Computed values

* Be$_{16}$Ni$_{16}$H [I4/mmm], treated as non-magnetic: DFT-r2SCAN volume per atom 9 Å³/atom
* Ti3V2As3 [P63/mcm]: r2SCAN+rVV10 bulk modulus 155 GPa
* Ta2BC [Cmcm]: DFT-r2SCAN E$_{f}$ -0.7 eV atom⁻¹
* RaHo$_{2}$ThO$_{12}$H$_{12}$ [P$\bar{6}$]: DFT-HSE06 (remark: 4f levels left out) theoretical electronic band gap 5.4 eV
* TlBO$_{2}$ [Pnma]: DFT-HSE06 theoretical minimum direct energy gap 3.88 eV
* Pb$_{3}$Pd$_{5}$ [Pmma]: DFT-r2SCAN volume per atom 19 Å³/atom
* MoLa$_{3}$N$_{5}$ [I4/mcm]: DFT-r2SCAN shear modulus of elasticity 67 GPa, Young's modulus 170 GPa
* Al$_{2}$TiGe [I$\bar{4}$m2], (111) surface plane: DFT (LDA) work function 4.3 eV